First-principles data

* TiPt2Zn2(0 0 1) slab in C2/m, 8.8 Å thick film: DFT-LDA (remark: doubtful: it includes the strain energy of another functional's geometry) surface energy σ 2.0 J/m²
* AgVF6(1 0 0) slab in C2/m, 3.9 Å thick film: HSEsol+SOC (remark: doubtful: it includes the strain energy of another functional's geometry) surface energy σ 0.1 J/m²
* Zr3CoSi2 in Pnma, (001) surface, 10.3 Å film: r2SCAN meta-GGA surface energy σ 1.9 J/m²
* Cs2NbBr2I4(1 1 0) slab in C2/m, 13.6 Å thick film: r2SCAN meta-GGA surface energy σ 0.1 J/m²
* SrTeO4(1 0 0) slab in Pbcn, 8.4 Å thick film: r2SCAN meta-GGA surface energy σ 1.0 J/m²
* YPd2Si(1 0 0) slab in Pnma, 10.9 Å thick film: rMS-RPBEl (remark: doubtful: it includes the strain energy of another functional's geometry) surface energy σ 1.6 J/m²
* VO2(1 0 0) slab in Cmcm, 8.4 Å thick film: GGA-PBEsol surface energy σ 1.3 J/m²
* V8Sn in I4/mmm, (101) surface, 5.8 Å film: HSE06 hybrid DFT (remark: doubtful: it includes the strain energy of another functional's geometry) surface energy σ 2.4 J/m²
* Cs2ScAgF6(1 1 0) slab in Fm-3m, 9.5 Å thick film: r²SCAN+rVV10 surface energy σ 0.5 J/m²
* Rb2AgNbS4(1 0 0) slab in Fddd, 7.3 Å thick film: r²SCAN+SOC (remark: doubtful: it includes the strain energy of another functional's geometry) surface energy σ 1.0 J/m²
* Ta4NbMo5(1 1 0) slab in P4/mmm, 9.0 Å thick film: optB88-vdW (remark: doubtful: it includes the strain energy of another functional's geometry) surface energy σ 2.8 J/m²
* Hf3TiAs4 in P3m1, (11-20) surface, 5.6 Å film: PET-OMat-S (machine-learned potential) surface energy σ 1.4 J/m²
* Sr2Cu2CoO2S2(1 0 0) slab in I4/mmm, 3.8 Å thick film: HSE06 hybrid DFT (remark: doubtful: it includes the strain energy of another functional's geometry) surface energy σ 0.6 J/m²
* SrCa2Cu9 in C2/m, (100) surface, 4.2 Å film: r2SCAN meta-GGA surface energy σ 1.0 J/m²
* Cd3ZnS3Te(11-20) slab in P3m1, 8.3 Å thick film: r2SCAN meta-GGA surface energy σ 0.2 J/m²
* Ag2Al(1 0 0) slab in C2/m, 4.9 Å thick film: EAM (force field) surface energy σ 1.1 J/m²
* Sc5SnBi4(1 1 0) slab in I4/m, 13.2 Å thick film: GGA-PBEsol surface energy σ 0.9 J/m²
* Ni4Zn3Ge(1 0 0) slab in I4/mmm, 5.7 Å thick film: GGA-PBEsol surface energy σ 1.6 J/m²
* KMnCl3(1 0 0) slab in P4/mbm, 6.9 Å thick film: PET-OMat-S (machine-learned potential) (remark: not the ground state) surface energy σ 0.1 J/m²
* Y5AuSe4(1 0 0) slab in I4/m, 4.5 Å thick film: GGA-PBEsol surface energy σ 1.0 J/m²
* Sc3FeC4(0 1 0) slab in Immm, 10.8 Å thick film: HSE06 hybrid DFT (remark: doubtful: it includes the strain energy of another functional's geometry) surface energy σ 2.4 J/m²
* Ca2AlBiO6 in P21/c, (010) surface, 11.1 Å film: HSE06 hybrid DFT surface energy σ 1.3 J/m²
* ScSeS(1 0 0) slab in P-1, 11.2 Å thick film: HSE06 hybrid DFT surface energy σ 0.6 J/m²
* Sc2Cr2CSi2(1 0 0) slab in C2/m, 4.2 Å thick film: GGA-PBEsol surface energy σ 2.8 J/m²